crystal, symmetry, system, experiment, method, remark, result
LaAg5Zn7, "C2, No. 5", "(100) face, 13.7-Å-thick slab", -, DFT-r2SCAN, -, γ_surf 1.05 J/m^2
K2BaCd2Te4, "C2/m, No. 12", "(010) face, 6.9-Å-thick slab", -, DFT-HSE06, -, theoretical bandgap 0.62 eV
orthorhombic perovskite YGaO3, -, -, -, DFT-HSE06, -, a-axis length 5.529 Å; unit cell dimension b 7.539 Å; cell length c 5.249 Å; density ρ 6.272 g/cm³; average nearest-neighbor distance 2.029 Å; minimum atomic pair distance r_min 1.977 Å
Fr2TaCl6, "Fm-3m, No. 225", "(111) face, 12.0-Å-thick slab", -, DFT-r2SCAN, -, average nearest-neighbor distance 2.699 Å; geometric slab thickness excluding atomic radii 8.934 Å; minimum atomic pair distance r_min 2.407 Å
BaFeTeO6, "P312, No. 149", "(11-20) face, 10.2-Å-thick slab", -, HISS, -, largest single-site spin moment (m_max) 3.493 Bohr magnetons
Ti6Sn2Pt, "P-62m, No. 189", -, -, DFT-PBEsol, -, ΔHf -0.48 eV/atom
hexagonal zinc indium sulfide, "P-3m1, No. 164", -, ZnIn2S4 (phase not stated): band gap = 2.2 eV, optPBE-vdW, -, theoretical largest spacing between adjacent energy levels near the Fermi level 0.237 eV; theoretical highest occupied to lowest unoccupied eigenvalue gap 0.237 eV
Cs2K2TeSe, Imma, -, -, DFT-r2SCAN, -, "speed of sound (shear waves, polycrystal) 1.236 km s⁻¹; θD from elastic constants 116.9 K"
BeZnS2, "I-42d, No. 122", "boron dopant on a zinc site, 1/8 substitution", -, DFT-r2SCAN, doubtful, total spin moment ms of the cell 0.330 Bohr magnetons; largest single-site spin moment (m_max) 0.089 Bohr magnetons
Y5Ge3O, "P6_3/mcm, No. 193", "lanthanum dopant on an yttrium site (8-fold site), 1/20 substitution", -, DFT-HSE06, -, electronic density of states near the Fermi level (within about 0.4 eV) 0.323 states/eV per atom
copper germanate, "C2/m, No. 12", "2D sheet, 2 monolayers", -, rVV10, not the ground state, valence band maximum below the vacuum level 6.65 eV
RuPt12Pd3, "P4/mmm, No. 123", "gold dopant on a platinum site (site 4 of 5), 1/24 substitution", -, DFT-PBEsol, -, electronic density of states near the Fermi level (within about 0.4 eV) 1.465 states/eV per atom
disilicon dinitride oxide, "Cmc2_1, No. 36", -, -, vdW-DF2, -, theoretical largest spacing between adjacent energy levels near the Fermi level 4.890 eV; theoretical highest occupied to lowest unoccupied eigenvalue gap 4.890 eV
In2Ga4PAs5, "P3m1, No. 156", "lead dopant on an indium site (next to 1 As and 3 P), 1/8 substitution", -, DFT (LDA), doubtful, total spin moment ms of the cell 0.337 Bohr magnetons; largest single-site spin moment (m_max) 0.037 Bohr magnetons
Hf2TiCu3Ga3, "Amm2, No. 38", -, -, OFR2, -, electronic density of states near the Fermi level (within about 0.4 eV) 0.425 states/eV per atom
BZrN2Cl, I-4m2, "(100) surface, 5.9 Å film", -, DFT-r2SCAN, -, electron affinity 4.09 eV
MoPt2, Immm, "(001) surface, 16.5 Å film", -, DFT-r2SCAN, -, γ_surf 2.46 J/m^2
Ti2Ge, "I4/mcm, No. 140", "aluminum dopant on a germanium site, 1/8 substitution", -, r2SCAN+SOC, -, electronic density of states near the Fermi level (within about 0.4 eV) 0.638 states/eV per atom
InGaSe3, "Cc, No. 9", "(010) face, 11.9-Å-thick slab", -, DFT-r2SCAN, -, γ_surf 0.35 J/m^2
YVGe, "P4/nmm, No. 129", -, -, MACE-MPA-0 (machine-learned potential), -, G_VRH 17.91 GPa; Young's modulus (Voigt–Reuss–Hill average) 49.56 GPa; C11 109.2 GPa; C12 76.49 GPa; C13 45.61 GPa; C33 94.84 GPa
AgPS4, "P-1, No. 2", "germanium dopant on a phosphorus site, 1/6 substitution", -, r2SCAN+D3(BJ), "doubtful: the moment doesn't fit the electron count, so bands are partly filled on this k-mesh", total spin moment ms of the cell 0.750 Bohr magnetons; largest single-site spin moment (m_max) 0.133 Bohr magnetons
Ga8N3P3Sb2, Pm, "neutral Li interstitial, 32-atom cell, from the pure elements", -, PET-OMat-S (machine-learned potential), doubtful, formation energy -0.98 eV
TiNbSi, "P-62m, No. 189", "(10-10) face, 11.7-Å-thick slab", -, HISS+SOC, doubtful: it includes the strain energy of another functional's geometry, γ_surf 2.81 J/m^2
Pd8CuSi2, Immm, "(001) surface, 5.7 Å film", -, TASK, -, electronic density of states near the Fermi level (within about 0.2 eV) 0.585 states/eV per atom